Computed values

compound	space group	system	theory	remark	result
WMoS2Te2	-	sheet, +2% biaxial strain in its plane	r2SCAN	-	electron affinity 4.2 eV
Al4PAs2Sb	Pmm2	-0.5% uniaxial strain along [001]	PBEsol	-	lattice constant a 4.074 Å; lattice constant b 4.076 Å; lattice constant c 11.42 Å; density 3.596 g/cm³; mean distance to the nearest neighbour 2.465 Å; shortest distance from Al to its first shell of neighbours 2.410 Å
LiZn3B	P6/mmm	-	PBEsol	doubtful: it includes the strain energy of another functional's geometry	formation energy 0.2 eV per atom
MgZnO2	Amm2	-	PBEsol	-	lattice constant a 4.244 Å; lattice constant b 4.245 Å; lattice constant c 12.72 Å; density 5.291 g/cm³; mean distance to the nearest neighbour 2.110 Å; shortest distance from Zn to another atom 2.122 Å
Br1 Mg1 P1 V1	#123	-	PBEsol	-	magnetic moment 0.0 μB per atom
O3 Pb1 Sr2	#71	-	SevenNet-0 (machine-learned potential)	without LO-TO splitting	highest zone-center phonon 453 cm⁻¹
Ge1 Hf1 O7 Y2	#8	pressurized to 10 GPa	r2SCAN	-	theoretical smallest direct gap 3.236 eV
ordered W0.5Mo0.5N	#146	+2.4% biaxial strain parallel to (11-20), zero out-of-plane strain	PBEsol	-	theoretical band gap 0.0 eV
spinel CdIn2O4	-	lattice parameters set to ZnIn2O4 values	PBE	-	theoretical smallest direct gap 1.310 eV
ordered Sn0.75Ge0.25O2	#47	biaxial ε∥ = -1.5%, (001) plane	LDA	-	hole mass (harmonic mean over directions) 1.543 m_e
Ag4 Mg3 Sc1	#229	-	PET-MAD-S 1.6 (machine-learned potential)	-	volume 19 Å³ per atom
Zr3TiPt4Si4	Pm	-1% biaxial strain in the (001) plane	PET-MAD-S 1.6 (machine-learned potential)	-	volume 16 Å³ per atom
Mg4PbSiO8	F-43m	-	WC	-	theoretical smallest direct gap 1.817 eV
In2 N7 Sc3 Y2	#160	biaxial ε∥ = +1%, (0001) plane	PET-OMat-S+D3(BJ) (machine-learned potential)	-	volume 13 Å³ per atom
In3GaSe4	-	sheet, +2% biaxial strain in its plane	PBEsol	-	hole mass (harmonic mean over directions) 3.277 m_e; energy relative to the unstrained cell 5.728 meV/atom; mean in-plane stress, positive in tension 1.367 N/m
ordered Ca0.5Sr0.5TiO3	#25	-	PBE	-	electron effective mass 0.67 electron masses
Rb2SnCl6	Fm-3m	at 1 GPa	PBEsol	-	electron effective mass 0.43 electron masses
C5 Nb2 V2 W1	#166	biaxial ε∥ = -1%, (0001) plane	PBEsol	-	lattice constant a 3.020 Å; lattice constant c 37.47 Å; density 8.947 g/cm³; mean distance to the nearest neighbour 2.126 Å; shortest distance from C to its first shell of neighbours 2.082 Å; longest distance from C to its first shell of neighbours 2.206 Å
Co6 Ga2 Ge1 Mn3	#164	-4.5% [11-20] uniaxial strain	PBE	-	mean transverse strain 1.552 %
Fe3 N1 Pd1	#221	-	RPBE	-	magnetic moment 1.7 μB per atom
ordered Cd0.8Hg0.2Se	#156	biaxial ε∥ = +2.4%, (0001) plane	r2SCAN	-	theoretical smallest direct gap 0.379 eV
Cu2CdSnO4	P-3m1	+0.8% biaxial strain in the (11-20) plane	LDA	-	volume 14 Å³ per atom
As1 Ga3 P2	#156	+2.25% [0001] uniaxial strain	r2SCAN	-	theoretical band gap 1.5 eV
hcp Cu	-	biaxial ε∥ = -1.2%, (11-20) plane	GFN1-xTB (tight binding)	-	lowest optical phonon at the zone centre (negative if imaginary) 69.25 cm⁻¹